Calculated properties

SnSiGe2 (space group No. 6), +0.75% biaxial strain in the (100) plane by GFN1-xTB (tight binding) → elastic strain energy 1.004 meV atom⁻¹, mean in-plane normal stress in the tension-positive convention 0.842 GPa
GaAlO3 (space group Cm), +1.5% biaxial strain in the (100) plane by DFT (PBEsol) → elastic strain energy 3.512 meV atom⁻¹, mean in-plane normal stress in the tension-positive convention 3.910 GPa